Langmuir–Hinshelwood step CH3OH* + Br* → CH3O* + HBr* on the (321) surface of Mo precovered with 6.3 Br per nm², 1.11 nm² cell by RPBE//rev-vdW-DF2 => energy barrier measured from the isolated adsorbed reactants 0.81 eV, reverse activation barrier from the separately adsorbed products 0.48 eV
reaction Ir(MeCp)(cod)* + O* → Ir(cyclo[C(CH2)CHCHCHCH])(cod)* + OH* on Ir(100), cod: 1,5-cyclooctadiene by rev-vdW-DF2 (remark: this method missed its lab check) => energy barrier measured from the isolated adsorbed reactants 0.38 eV